{"formula": "Mg₂STe", "sg": "No. 156", "case": "+0.75% biaxial strain parallel to (0001)", "xc": "rSCAN", "energy relative to the unstrained cell [meV/atom]": 0.645, "mean in-plane stress, positive in tension [GPa]": 0.574}
{"formula": "ZnMgSi₂P₄", "sg": "No. 82", "xc": "r2SCAN+D3(BJ)", "energy of formation [eV/atom]": -0.45}
{"formula": "TiZr2S2Se4", "sg": "C2/m", "case": "+2.25% biaxial strain in the (010) plane, other dimensions held", "xc": "r2SCAN+D3(BJ)", "lowest optical phonon at the zone centre (negative if imaginary) [cm⁻¹]": -45.10}
{"formula": "CuIrHf", "sg": "No. 63", "case": "-1.5% biaxial strain parallel to (010)", "xc": "r2SCAN meta-GGA", "lowest optical phonon at the zone centre (negative if imaginary) [cm⁻¹]": 86.71}
{"formula": "NiIrMnV", "sg": "No. 47", "case": "-2% [100] uniaxial strain", "xc": "r2SCAN+rVV10", "remark": "doubtful", "density of states within about 0.2 eV of the Fermi level [states/eV per atom]": 0.793, "mean Fermi velocity [10⁵ m/s]": 3.258, "spin polarisation near the Fermi level [%]": -32.49, "largest spin moment on one atom [μB]": 3.335, "energy relative to the unstrained cell [meV/atom]": 2.485, "uniaxial stress, positive in tension [GPa]": -3.102}
{"formula": "RhIrMoW", "sg": "No. 47", "xc": "r2SCAN meta-GGA", "electron-phonon coupling constant λ": 0.353, "electrons' mean free path at 300 K [nm]": 12.57}
{"formula": "KGeP", "sg": "No. 160", "xc": "DFT (PBEsol)", "hole mass (harmonic mean over directions) [m_e]": 0.335, "shear modulus (Hill average) [GPa]": 26.95, "Young's modulus (Hill average) [GPa]": 65.82, "elastic constant C11 [GPa]": 88.79, "elastic constant C12 [GPa]": 22.42}
{"formula": "ZnPd₅As", "sg": "No. 123", "xc": "vdW-DF3-opt1", "energy of formation [eV/atom]": -0.38}